Relaxed structures from a DFT study of these cases:
- an O vacancy with added F near the interface of Al-doped HfO2/SiO2 on Si(001)
- an O vacancy near the interface of Al-doped HfO2/SiO2 on Si(001)

They can include metastable forms and reference structures, such as a clean host or a free molecule. Learned potentials proposed many of the starting structures, and made any amorphous part.

A periodic cell (Al4FH4Hf30O130Si122, net moment 1 μB), relaxed in r2SCAN:
291
Lattice="10.8885 0 0 0 10.8885 0 1.0586 -0.7859 38.2747" pbc="T T T"
O 2.995 2.799 0.172
Si 9.415 9.194 0.262
Si 1.977 1.55 0.386
Si 9.976 4.237 0.443
Si 6.471 0.76 0.532
Si 1.245 6.505 0.5
Si 7.264 6.908 0.529
Si 4.825 9.921 0.615
Si 4.131 3.849 0.651
Si 0.249 2.602 1.665
Si 0.123 8.131 1.726
Si 8.332 10.771 1.681
Si 5.668 2.571 1.844
Si 2.896 5.431 1.827
Si 8.43 5.351 1.822
Si 5.707 8.118 1.811
Si 3.016 10.839 1.772
Si 9.741 1.26 3.016
Si 1.58 9.459 3.043
Si 1.566 3.975 3.129
Si 7.05 3.976 3.125
Si 4.301 6.773 3.132
Si 4.288 1.285 3.239
Si 9.74 6.755 3.179
Si 7.08 9.425 3.19
Si 0.226 -0.072 4.424
Si 5.688 -0.094 4.532
Si 8.426 2.623 4.462
Si 2.925 2.662 4.544
Si 0.228 5.36 4.495
Si 5.675 5.37 4.463
Si 2.931 8.124 4.476
Si 8.401 8.08 4.569
Si 7.059 1.288 5.845
Si 4.324 4.024 5.845
Si 1.6 6.729 5.833
Si 9.789 9.462 5.842
Si 1.563 1.275 5.852
Si 9.756 3.998 5.85
Si 7.019 6.71 5.878
Si 4.299 9.449 5.871
Si 2.941 -0.069 7.23
Si 8.419 -0.073 7.2
Si 0.226 2.645 7.227
Si 5.686 2.653 7.2
Si 2.973 5.384 7.202
Si 8.397 5.353 7.233
Si 0.24 8.086 7.203
Si 5.661 8.082 7.236
Si 4.329 1.299 8.574
Si 9.757 1.274 8.576
Si 1.62 4.017 8.555
Si 7.034 3.994 8.583
Si 4.308 6.721 8.593
Si 9.768 6.737 8.581
Si 1.58 9.439 8.573
Si 7.051 9.466 8.556
Si 5.708 -0.058 9.941
Si 11.103 -0.097 9.943
Si 8.389 2.617 9.935
Si 2.968 2.662 9.945
Si 0.278 5.38 9.929
Si 5.681 5.362 9.946
Si 2.941 8.091 9.935
Si 8.4 8.118 9.943
Si 9.796 3.976 11.214
Si 4.322 9.453 11.245
Si 1.6 1.258 11.259
Si 4.338 4.009 11.324
Si 1.61 6.75 11.335
Si 7.024 6.76 11.277
Si 9.736 9.473 11.35
Si 7.065 1.277 11.357
Si 8.47 5.381 12.525
Si 2.995 -0.072 12.621
Si 11.097 2.585 12.611
Si 5.704 2.653 12.706
Si 3.012 5.403 12.692
Si 5.623 8.109 12.659
Si 11.121 8.121 12.697
Si 8.387 -0.083 12.794
Si 1.608 3.97 13.871
Si 7.107 4.106 13.919
Si 4.343 1.259 14.033
Si 9.741 6.724 13.983
Si 1.646 9.472 14.007
Si 9.781 1.294 14.136
Si 4.341 6.745 14.136
Si 6.949 9.425 14.094
Si 10.966 5.114 15.197
Si 6.272 5.87 15.232
Si 7.933 7.61 15.192
Si 2.795 2.513 15.261
Si 8.641 3.024 15.32
Si 0.645 0.22 15.369
Si 3.086 8.286 15.471
Si 5.327 10.528 15.478
O 9.829 4.071 15.719
O 1.687 1.41 15.754
O 4.202 9.403 15.889
H 3.399 3.184 16.435
O 0.919 5.602 16.48
H 8.284 7.945 16.588
O 7.887 2.685 16.712
O 5.82 0.321 16.841
O 6.148 5.347 16.763
O 2.359 7.721 16.819
O 11.256 10.377 16.788
Si 1.262 6.754 17.561
O 9.875 1.426 17.748
O 10.774 7.523 17.887
Si 8.465 2.115 18.128
Si 10.571 0.028 18.161
O 4.122 5.018 18.29
Si 5.647 5.535 18.288
Si 6.138 0.152 18.454
O 9.547 9.748 18.585
O 7.488 1 18.674
O 5.725 7.07 18.743
O 6.473 9.484 18.684
O 1.83 6.051 18.892
O 8.282 7.559 18.946
Si 9.77 8.188 18.982
O 8.666 3.247 19.252
O 6.518 4.644 19.282
O 0.682 0.317 19.381
O 4.99 0.733 19.373
Si 6.798 8.089 19.407
Si 3.037 5.129 19.484
O 2.557 3.616 19.872
Si 7.688 4.094 20.231
O 10.433 8.061 20.434
F 2.855 0.438 20.695
O 8.624 5.298 20.813
O 3.679 5.838 20.784
Si 11.208 0.675 20.926
O 9.556 0.907 20.91
O 6.703 8.138 21.007
O 6.818 0.186 21.263
Hf 4.71 0.709 21.373
O 0.904 2.114 21.41
Si 2.232 3.047 21.361
O 6.977 3.266 21.429
Si 8.283 0.458 21.79
O 0.613 10.335 21.94
O 3.495 2.365 22.139
O 1.893 4.395 22.226
O 1.92 7.889 22.218
Si 9.061 5.747 22.298
Hf 10.836 8.515 22.298
O 4.226 10.009 22.415
Al 7.517 8.547 22.453
O 8.79 9.87 22.49
Hf 2.974 6.299 22.566
O 8.847 7.354 22.631
O 10.605 5.634 22.722
O 8.155 1.37 23.164
O 5.426 1.478 23.325
O 8.115 4.847 23.285
Hf 6.814 2.941 23.4
O 4.211 7.48 23.557
Hf 2.955 9.309 23.62
Al 0.796 4.498 23.664
O 6.906 8.949 24.064
O 0.692 8.707 24.258
Hf 3.758 2.097 24.373
O 5.065 3.793 24.371
O 1.95 5.734 24.357
O 1.914 3.088 24.523
Hf 8.453 -0.274 24.625
O 2.606 0.306 24.556
O 10.252 0.541 24.643
O 10.32 3.783 24.625
Hf 8.712 5.092 25.259
O 6.894 6.171 25.306
Hf 5.564 7.895 25.258
Hf 11.161 2.058 25.39
O 7.495 3.41 25.37
O 3.95 9.234 25.438
O 7.512 0.848 25.831
O 10.17 6.311 25.798
O 4.318 6.332 25.992
O 9.192 9.309 26.007
Hf 10.939 8.208 26.06
Hf 5.662 4.706 26.153
Hf 2.495 5.346 26.23
O 4.275 1.44 26.303
Hf 2.948 -0.177 26.626
O 1.517 1.447 26.833
O 3.838 3.986 26.901
O 10.027 2.25 27.144
O 1.449 6.858 27.063
O 6.351 8.522 27.057
O 1.403 9.361 27.124
Hf 8.021 2.232 27.156
O 0.951 4.315 27.17
O 8.63 4.65 27.35
O 6.224 3.221 27.582
O 6.107 5.849 27.919
O 9.853 7.667 27.87
Hf 10.349 5.68 27.992
Hf 8.56 9.247 27.993
O 3.825 9.046 28.223
O 7.88 0.359 28.308
Hf 4.352 2.401 28.25
O 3.092 0.734 28.524
Hf 0.899 2.619 28.456
Hf 5.57 7.664 28.727
Hf 2.013 8.022 28.679
O 3.547 6.581 28.998
O 10.109 9.971 29.037
O 2.699 3.316 29.179
Hf 7.052 4.687 29.211
O 7.93 2.813 29.43
O 7.558 8.257 29.388
O 5.382 0.929 29.471
O 10.76 4.087 29.471
O 11.591 6.612 29.618
O 5.171 3.884 29.823
O 8.863 5.758 29.787
Hf 3.855 -0.541 29.883
Hf 7.356 1.063 30.058
O 1.835 9.508 30.116
Hf 3.539 4.985 30.194
O 11.652 1.509 30.252
O 6.401 6.309 30.479
O 5.002 8.672 30.485
Hf 10.889 -0.413 30.696
Al 8.035 7.091 30.75
Hf 10.872 5.356 31.017
O 8.868 0.197 31.133
O 1.911 4.85 31.455
O 3.774 -0.05 31.782
O 6.518 0.308 31.822
O 3.998 6.116 31.801
Al 1.182 2.201 31.861
O 7.447 8.25 32.021
O 9.432 6.626 32.05
Hf 5.392 7.609 32.239
O 10.054 9.182 32.232
O 10.838 3.454 32.355
O 0.903 7.09 32.542
Si 5.107 0.002 32.649
O 11.441 0.665 32.61
O 2.709 2.48 32.64
Hf 7.946 10.029 32.724
Si 10.344 7.716 32.892
O 7.251 3.442 33.128
Hf 2.505 6.017 33.223
O 6.243 6.054 33.223
O 5.605 9.471 33.246
O 3.482 7.986 33.349
O 5.067 1.364 33.506
O 4.661 3.914 33.524
O 9.134 1.408 33.601
Si 3.902 2.484 33.703
Si 6.159 4.552 33.727
Si 10.675 0.941 34.012
Si 10.925 3.717 34.013
Si 8.272 2.719 34.189
O 1.028 4.923 34.218
O 10.086 7.99 34.498
O 11.381 2.257 34.649
O 9.389 3.85 34.562
O 7.584 -0.475 34.674
O 3.436 -0.447 34.675
Si 3.193 8.845 34.7
O 10.672 -0.341 34.981
O 3.454 5.842 34.993
O 1.619 8.607 35.02
O 3.477 2.121 35.25
O 6.58 4.571 35.283
O 7.459 2.058 35.416
Si 11.004 9.01 35.413
Si 7.051 0.528 35.816
Si 3.861 0.64 35.823
O 4.052 8.213 35.92
O 5.446 0.466 36.165
Si 3.901 6.635 36.294
Si 6.364 4.949 36.803
O 5.29 6.138 36.962
O 10.838 8.909 37.02
O 2.904 0.259 37.105
O 7.833 0.24 37.22
H 10.383 2.899 37.504
O 7.753 5.429 37.457
O 2.805 6.534 37.479
H 5.598 8.811 37.478
O 5.871 3.627 37.577
O 1.265 4.566 38.254
O 9.397 7.221 38.27

A periodic cell (Al4FH4Hf30O130Si122, charge -1), relaxed in r2SCAN:
291
Lattice="10.8885 0 0 0 10.8885 0 1.0586 -0.7859 38.2747" pbc="T T T"
O 2.975 2.803 0.154
Si 9.404 9.192 0.28
Si 1.96 1.552 0.389
Si 9.955 4.244 0.448
Si 1.226 6.502 0.506
Si 7.253 6.915 0.54
Si 6.462 0.763 0.55
Si 4.814 9.931 0.622
Si 4.111 3.847 0.654
Si 0.227 2.604 1.656
Si 0.105 8.127 1.729
Si 8.318 10.77 1.687
Si 5.645 2.575 1.844
Si 2.876 5.429 1.822
Si 8.413 5.359 1.828
Si 5.688 8.121 1.809
Si 2.996 10.845 1.77
Si 9.719 1.268 3.017
Si 1.556 9.466 3.042
Si 1.541 3.977 3.128
Si 7.024 3.985 3.125
Si 4.276 6.779 3.129
Si 4.263 1.291 3.242
Si 9.719 6.76 3.19
Si 7.057 9.427 3.196
Si 0.199 -0.065 4.418
Si 5.661 -0.09 4.525
Si 8.398 2.631 4.454
Si 2.896 2.666 4.538
Si 0.204 5.362 4.489
Si 5.646 5.377 4.458
Si 2.903 8.129 4.467
Si 8.373 8.082 4.568
Si 7.027 1.297 5.838
Si 4.29 4.034 5.84
Si 9.724 4.007 5.847
Si 1.571 6.737 5.828
Si 9.757 9.473 5.838
Si 1.53 1.283 5.851
Si 6.984 6.717 5.877
Si 4.267 9.456 5.865
Si 2.907 -0.064 7.217
Si 8.384 -0.061 7.186
Si 5.651 2.66 7.185
Si 11.078 2.653 7.216
Si 2.938 5.395 7.19
Si 8.361 5.359 7.222
Si 0.206 8.093 7.188
Si 5.622 8.09 7.224
Si 1.579 4.033 8.543
Si 7.011 9.48 8.542
Si 4.288 1.31 8.562
Si 9.716 1.285 8.569
Si 6.994 4 8.573
Si 4.269 6.731 8.587
Si 9.729 6.749 8.568
Si 1.541 9.447 8.562
Si 11.063 -0.088 9.92
Si 5.667 -0.045 9.919
Si 8.348 2.63 9.921
Si 2.923 2.676 9.918
Si 5.639 5.366 9.927
Si 11.121 5.391 9.912
Si 2.895 8.097 9.92
Si 8.356 8.129 9.914
Si 1.546 1.285 11.236
Si 9.746 3.995 11.209
Si 4.274 9.469 11.223
Si 7.017 1.293 11.343
Si 4.288 4.016 11.306
Si 1.56 6.758 11.326
Si 6.988 6.764 11.253
Si 9.69 9.481 11.324
Si 8.422 5.401 12.514
Si 2.943 -0.043 12.569
Si 11.046 2.604 12.59
Si 5.576 8.105 12.605
Si 5.659 2.675 12.686
Si 2.955 5.399 12.669
Si 11.058 8.128 12.673
Si 8.346 -0.068 12.759
Si 1.548 3.979 13.876
Si 7.049 4.137 13.918
Si 1.572 9.521 13.947
Si 4.284 1.281 14.003
Si 9.694 6.731 13.992
Si 6.913 9.415 14.033
Si 9.717 1.32 14.12
Si 4.292 6.75 14.091
Si 2.732 2.507 15.248
Si 10.91 5.118 15.207
Si 6.195 5.889 15.236
Si 7.867 7.615 15.176
Si 0.566 0.241 15.333
Si 8.577 3.046 15.297
Si 3.022 8.316 15.333
Si 5.276 10.505 15.358
O 9.77 4.076 15.742
O 1.631 1.401 15.765
O 4.149 9.405 15.808
H 3.345 3.17 16.424
O 0.864 5.605 16.5
H 8.204 7.993 16.566
O 7.784 2.704 16.681
O 2.255 7.796 16.671
O 5.773 0.222 16.784
O 6.043 5.386 16.779
O 11.107 10.413 16.753
Si 1.2 6.852 17.472
O 9.64 1.368 17.812
O 10.69 7.604 17.765
Si 10.464 0.028 18.149
Si 8.28 2.16 18.127
Si 6.122 0.023 18.34
O 3.992 5.084 18.296
Si 5.523 5.566 18.301
O 9.472 9.747 18.644
O 7.135 1.193 18.706
O 6.627 9.457 18.679
O 5.683 7.104 18.771
O 1.81 6.358 18.858
O 8.287 7.48 18.946
Si 9.747 8.173 18.948
F 4.805 0.232 19.246
O 8.533 3.279 19.247
O 0.641 0.338 19.321
O 6.394 4.682 19.312
Si 6.829 8.034 19.423
Si 2.873 5.283 19.468
O 2.109 3.953 19.894
Si 7.582 4.143 20.238
O 10.459 8.028 20.377
O 3.84 2.326 20.488
O 3.638 5.973 20.727
O 8.543 5.335 20.802
Si 11.15 0.752 20.86
O 9.504 0.983 20.885
O 6.759 8.146 21.023
O 6.754 0.353 21.216
Si 2.478 2.953 21.239
O 1.031 2.09 21.263
O 6.92 3.325 21.474
Hf 4.744 0.948 21.589
Si 8.239 0.505 21.772
O 11.472 10.372 21.829
Si 9.15 5.707 22.248
O 1.941 7.906 22.189
Hf 10.919 8.532 22.209
O 3.831 10.221 22.203
O 2.237 4.278 22.339
O 8.737 9.905 22.436
O 10.715 5.494 22.504
Hf 3.037 6.318 22.548
Al 7.603 8.478 22.476
O 8.982 7.328 22.628
O 3.122 1.987 22.653
O 8.162 1.384 23.162
O 8.22 4.841 23.288
O 5.484 1.506 23.42
Hf 6.868 2.993 23.445
O 4.246 7.59 23.507
Al 0.91 4.499 23.568
Hf 2.914 9.353 23.653
O 6.951 8.888 24.058
O 0.765 8.782 24.223
O 1.908 5.848 24.296
O 5.128 3.811 24.383
Hf 3.747 2.134 24.506
Hf 8.548 -0.26 24.608
O 10.3 0.623 24.645
O 10.429 3.8 24.572
O 2.582 0.303 24.714
O 2.047 3.322 24.85
Hf 5.57 7.881 25.246
Hf 8.76 5.083 25.273
O 6.946 6.145 25.307
O 7.577 3.382 25.386
O 4.005 9.254 25.432
Hf 11.208 2.117 25.463
O 7.569 0.803 25.831
O 10.215 6.304 25.758
O 4.322 6.271 25.912
Hf 11.02 8.166 26.022
O 9.283 9.301 25.977
Hf 2.472 5.187 26.121
Hf 5.689 4.716 26.173
O 4.36 1.35 26.437
Hf 2.999 -0.203 26.699
O 1.556 1.45 26.9
O 3.884 3.944 26.912
O 1.502 6.775 27.044
O 6.377 8.495 27.047
O 1.445 9.304 27.129
Hf 8.045 2.192 27.166
O 10.047 2.241 27.155
O 0.948 4.275 27.205
O 8.675 4.662 27.368
O 6.273 3.213 27.593
O 9.927 7.656 27.842
O 6.133 5.845 27.926
Hf 10.408 5.661 28.01
Hf 8.629 9.227 27.971
O 3.861 9.056 28.227
O 7.917 0.332 28.312
Hf 4.399 2.375 28.296
Hf 0.969 2.593 28.519
O 3.077 0.749 28.625
Hf 5.623 7.667 28.739
Hf 2.054 7.964 28.658
O 3.615 6.592 29.029
O 10.147 9.959 29.044
O 2.74 3.327 29.214
Hf 7.107 4.677 29.205
O 7.962 2.789 29.443
O 7.622 8.247 29.376
O 5.419 0.898 29.491
O 10.797 4.067 29.508
O 11.633 6.591 29.623
O 5.223 3.878 29.838
O 8.91 5.752 29.795
Hf 3.861 -0.568 29.916
Hf 7.393 1.035 30.067
O 1.862 9.457 30.124
Hf 3.598 4.989 30.213
O 11.677 1.48 30.293
O 6.447 6.304 30.476
O 5.053 8.667 30.498
Hf 10.925 -0.448 30.713
Al 8.078 7.084 30.754
Hf 10.916 5.34 31.04
O 8.904 0.174 31.146
O 1.959 4.855 31.47
O 3.806 -0.072 31.813
O 6.556 0.302 31.84
O 4.043 6.117 31.821
Al 1.207 2.171 31.897
O 7.486 8.244 32.023
O 9.466 6.609 32.065
O 10.086 9.163 32.245
Hf 5.432 7.608 32.254
O 10.878 3.442 32.371
O 11.467 0.637 32.639
O 2.741 2.463 32.648
O 0.934 7.08 32.559
Si 5.144 -0.005 32.67
Hf 7.978 10.02 32.744
Si 10.373 7.699 32.911
O 7.28 3.441 33.143
Hf 2.542 6.015 33.237
O 6.283 6.05 33.229
O 5.651 9.464 33.262
O 3.512 7.989 33.36
O 5.105 1.366 33.512
O 4.687 3.913 33.521
O 9.16 1.407 33.611
Si 3.934 2.479 33.711
Si 6.185 4.55 33.739
Si 10.694 0.929 34.035
Si 10.957 3.709 34.031
Si 8.298 2.717 34.204
O 1.061 4.915 34.23
O 10.105 7.976 34.513
O 9.42 3.846 34.572
O 7.609 -0.471 34.687
O 3.469 -0.448 34.677
O 11.408 2.245 34.663
Si 3.21 8.847 34.709
O 10.672 -0.351 35.002
O 3.484 5.839 35.002
O 1.633 8.619 35.014
O 3.503 2.119 35.254
O 6.587 4.569 35.296
O 7.485 2.058 35.429
Si 11.018 9.001 35.434
Si 7.071 0.529 35.834
Si 3.878 0.639 35.838
O 4.055 8.21 35.934
O 5.464 0.469 36.169
Si 3.908 6.633 36.314
Si 6.365 4.944 36.819
O 5.299 6.141 36.976
O 10.856 8.896 37.035
O 2.905 0.252 37.1
O 7.845 0.238 37.236
H 10.354 2.912 37.51
O 7.754 5.417 37.468
O 2.797 6.526 37.478
H 5.598 8.83 37.481
O 5.856 3.621 37.575
O 1.243 4.572 38.243
O 9.374 7.233 38.261

A periodic cell (Al4FH4Hf30O130Si122, charge -1), relaxed in r2SCAN:
291
Lattice="10.8885 0 0 0 10.8885 0 1.0586 -0.7859 38.2747" pbc="T T T"
O 2.995 2.789 0.156
Si 9.418 9.182 0.283
Si 1.977 1.541 0.399
Si 9.975 4.234 0.463
Si 1.244 6.494 0.516
Si 7.267 6.905 0.55
Si 6.475 0.753 0.552
Si 4.829 9.918 0.634
Si 4.128 3.838 0.656
Si 0.248 2.595 1.671
Si 0.124 8.12 1.736
Si 8.335 10.763 1.691
Si 5.664 2.568 1.848
Si 8.431 5.35 1.838
Si 2.897 5.42 1.831
Si 5.707 8.112 1.824
Si 3.015 10.836 1.784
Si 9.738 1.257 3.03
Si 1.563 3.97 3.141
Si 7.045 3.973 3.136
Si 4.296 6.767 3.143
Si 1.576 9.456 3.056
Si 9.739 6.752 3.199
Si 7.079 9.421 3.207
Si 4.285 1.284 3.253
Si 0.22 -0.075 4.434
Si 8.42 2.621 4.469
Si 0.225 5.356 4.502
Si 5.668 5.366 4.472
Si 2.925 8.119 4.483
Si 5.683 10.792 4.539
Si 2.92 2.659 4.552
Si 8.396 8.075 4.58
Si 1.593 6.726 5.846
Si 1.555 1.274 5.865
Si 7.05 1.287 5.857
Si 4.315 4.023 5.858
Si 9.748 3.998 5.861
Si 7.009 6.707 5.891
Si 4.292 9.447 5.881
Si 9.781 9.462 5.856
Si 2.932 -0.072 7.236
Si 8.409 -0.073 7.205
Si 0.215 2.644 7.233
Si 5.675 2.651 7.206
Si 2.963 5.383 7.209
Si 8.386 5.351 7.239
Si 0.23 8.083 7.209
Si 5.649 8.081 7.241
Si 4.316 1.299 8.585
Si 9.744 1.274 8.586
Si 1.607 4.019 8.565
Si 7.02 3.993 8.594
Si 4.294 6.722 8.604
Si 9.755 6.737 8.592
Si 1.567 9.439 8.582
Si 7.038 9.467 8.566
Si 5.695 -0.058 9.944
Si 11.089 -0.097 9.943
Si 8.376 2.617 9.938
Si 2.95 2.661 9.946
Si 5.665 5.361 9.949
Si 11.152 5.381 9.933
Si 2.926 8.091 9.939
Si 8.384 8.118 9.944
Si 9.78 3.977 11.224
Si 1.578 1.262 11.267
Si 4.317 4.008 11.329
Si 1.592 6.755 11.344
Si 7.01 6.759 11.284
Si 4.304 9.457 11.253
Si 7.051 1.278 11.364
Si 9.719 9.474 11.356
Si 8.452 5.382 12.521
Si 2.972 -0.069 12.611
Si 11.076 2.586 12.613
Si 5.687 2.655 12.701
Si 2.988 5.401 12.689
Si 5.606 8.109 12.651
Si 11.098 8.124 12.701
Si 8.373 -0.081 12.796
Si 1.578 3.978 13.882
Si 7.088 4.109 13.923
Si 4.319 1.263 14.028
Si 9.718 6.722 13.99
Si 1.616 9.49 14.014
Si 4.319 6.746 14.13
Si 6.928 9.427 14.096
Si 9.759 1.299 14.154
Si 2.778 2.519 15.248
Si 10.93 5.114 15.203
Si 6.239 5.869 15.223
Si 7.899 7.603 15.185
Si 8.613 3.026 15.316
Si 0.624 0.238 15.379
Si 3.067 8.293 15.43
Si 5.299 10.529 15.453
O 9.796 4.072 15.746
O 1.673 1.423 15.774
O 4.186 9.399 15.882
H 3.394 3.193 16.416
O 0.876 5.608 16.499
H 8.249 7.934 16.583
O 7.841 2.682 16.707
O 5.762 0.317 16.842
O 6.105 5.345 16.765
O 2.333 7.739 16.785
O 11.23 10.431 16.826
Si 1.224 6.799 17.526
O 9.794 1.443 17.822
O 10.74 7.592 17.83
Si 8.372 2.132 18.14
Si 10.541 0.067 18.194
O 4.014 5.111 18.248
Si 5.564 5.538 18.268
Si 6.09 0.095 18.433
O 6.555 9.456 18.61
O 9.519 9.783 18.625
O 7.345 1.069 18.715
O 5.721 7.055 18.765
O 1.755 6.165 18.907
O 8.287 7.534 18.945
Si 9.749 8.21 18.948
O 8.562 3.273 19.266
O 6.343 4.575 19.287
O 0.649 0.365 19.431
O 4.911 0.484 19.42
Si 6.806 8.077 19.387
Si 2.953 5.218 19.468
O 2.457 3.741 19.878
Si 7.546 4.089 20.227
F 2.889 1.457 20.391
O 10.412 8.066 20.406
O 3.65 5.92 20.749
O 8.431 5.337 20.799
O 9.473 0.931 20.906
Si 11.111 0.721 20.962
O 6.694 8.188 20.987
O 6.759 0.221 21.317
Si 2.281 2.911 21.292
Hf 4.73 0.827 21.387
O 6.875 3.245 21.447
O 0.837 2.118 21.525
Si 8.235 0.47 21.82
O 11.455 10.345 21.923
O 1.938 4.322 22.235
Si 8.987 5.76 22.247
O 1.862 7.892 22.164
O 3.826 10.228 22.203
O 3.508 2.411 22.33
Hf 10.809 8.496 22.25
O 10.564 5.665 22.541
Hf 2.946 6.318 22.529
Al 7.481 8.556 22.457
O 8.752 9.882 22.503
O 8.805 7.361 22.628
O 8.173 1.378 23.189
O 8.123 4.831 23.28
O 5.468 1.431 23.386
Hf 6.818 2.928 23.434
Al 0.739 4.595 23.516
O 4.148 7.596 23.482
Hf 2.842 9.344 23.608
O 6.846 8.93 24.052
O 0.735 8.758 24.234
O 1.841 5.829 24.271
Hf 3.787 2.094 24.419
O 5.116 3.764 24.413
O 10.38 3.817 24.547
Hf 8.534 -0.257 24.641
O 2.563 0.364 24.601
O 10.285 0.628 24.677
O 2.079 3.263 24.806
Hf 5.5 7.898 25.232
Hf 8.692 5.092 25.26
O 6.9 6.158 25.304
Hf 11.211 2.144 25.435
O 7.559 3.373 25.377
O 3.913 9.267 25.395
O 7.539 0.806 25.849
O 10.17 6.288 25.773
O 4.275 6.256 25.861
Hf 11.001 8.142 26.028
O 9.256 9.282 25.991
Hf 2.44 5.153 26.087
Hf 5.653 4.722 26.172
O 4.301 1.409 26.365
Hf 2.946 -0.172 26.655
O 1.505 1.412 26.885
O 3.859 3.991 26.963
O 1.489 6.754 27.025
O 6.286 8.491 27.018
O 10.032 2.256 27.141
O 1.427 9.304 27.108
Hf 8.034 2.21 27.161
O 0.922 4.245 27.165
O 8.634 4.661 27.36
O 6.246 3.213 27.584
O 6.104 5.849 27.919
O 9.942 7.656 27.862
Hf 10.382 5.647 27.995
Hf 8.653 9.244 27.994
O 3.832 9.05 28.212
O 7.919 0.334 28.317
Hf 4.379 2.389 28.282
Hf 0.932 2.579 28.508
O 3.085 0.738 28.57
Hf 2.035 7.963 28.64
Hf 5.588 7.67 28.722
O 3.597 6.602 29.021
O 10.165 9.972 29.042
O 2.708 3.305 29.207
Hf 7.08 4.682 29.197
O 7.606 8.243 29.347
O 7.941 2.797 29.436
O 5.407 0.904 29.475
O 10.778 4.059 29.488
O 11.633 6.567 29.61
O 5.192 3.88 29.826
O 8.896 5.751 29.778
Hf 3.851 -0.57 29.892
Hf 7.379 1.04 30.063
O 1.852 9.456 30.112
Hf 3.562 4.988 30.192
O 11.676 1.477 30.29
O 6.436 6.303 30.471
O 5.04 8.673 30.483
Hf 10.926 -0.447 30.726
Al 8.066 7.084 30.736
Hf 10.903 5.335 31.031
O 8.895 0.169 31.135
O 1.942 4.837 31.464
O 3.795 -0.07 31.791
O 6.544 0.302 31.83
O 4.027 6.107 31.802
Al 1.204 2.175 31.895
O 9.456 6.607 32.05
O 7.475 8.242 32.004
Hf 5.42 7.597 32.238
O 10.081 9.158 32.24
O 10.864 3.437 32.365
O 0.924 7.067 32.545
O 11.462 0.637 32.634
Si 5.13 -0.009 32.656
O 2.733 2.463 32.655
Hf 7.963 10.016 32.735
Si 10.366 7.692 32.904
O 7.272 3.434 33.139
Hf 2.535 6.005 33.232
O 6.266 6.044 33.224
O 5.64 9.459 33.243
O 3.507 7.978 33.351
O 5.093 1.357 33.505
O 4.682 3.906 33.535
O 9.153 1.398 33.606
Si 3.927 2.472 33.718
Si 6.181 4.545 33.742
Si 10.687 0.922 34.033
Si 10.946 3.702 34.026
Si 8.289 2.708 34.201
O 1.05 4.909 34.221
O 10.101 7.966 34.506
O 9.41 3.837 34.568
O 3.461 -0.458 34.676
O 7.603 -0.484 34.679
O 11.4 2.24 34.657
Si 3.207 8.836 34.704
O 10.671 -0.362 34.995
O 3.472 5.835 34.997
O 1.628 8.603 35.004
O 3.499 2.105 35.259
O 6.603 4.568 35.294
O 7.477 2.044 35.423
Si 11.016 8.989 35.43
Si 7.068 0.513 35.832
Si 3.875 0.624 35.842
O 4.054 8.201 35.927
O 5.462 0.451 36.163
Si 3.909 6.624 36.311
Si 6.375 4.939 36.819
O 5.304 6.133 36.961
O 10.858 8.884 37.03
O 2.911 0.239 37.11
O 7.846 0.224 37.231
H 10.376 2.899 37.524
O 7.759 5.414 37.475
O 2.807 6.515 37.482
H 5.606 8.814 37.494
O 5.863 3.616 37.572
O 1.263 4.561 38.255
O 9.391 7.22 38.268
